Calculated properties

cubic gallium(III) arsenide, fluorine-for-arsenic substitution (F_As), neutral, F relaxed off-center, resembling a vacancy-interstitial pair / HSE06 / minimum principal value of the onsite force-constant tensor Φ_ii of the fluorine atom 1.6 eV/Å² / on-site force constant of F along the intermediate principal axis 2.8 eV/Å² / on-site force constant of F along the stiffest direction 6.3 eV/Å²
zinc-blende aluminum arsenide, fluorine-for-arsenic substitution (F_As), neutral, F relaxed off-center, resembling a vacancy-interstitial pair / PBEsol / minimum principal value of the onsite force-constant tensor Φ_ii of the fluorine atom 2.0 eV/Å² / on-site force constant of F along the intermediate principal axis 2.6 eV/Å² / on-site force constant of F along the stiffest direction 9.0 eV/Å²
zinc-blende gallium(III) phosphide (F-43m), fluorine-for-phosphorus substitution (F_P), defect charge +2, F relaxes away from the ideal site / r2SCAN / minimum principal value of the onsite force-constant tensor Φ_ii of the fluorine atom 1.9 eV/Å² / on-site force constant of F along the intermediate principal axis 3.2 eV/Å² / on-site force constant of F along the stiffest direction 4.6 eV/Å²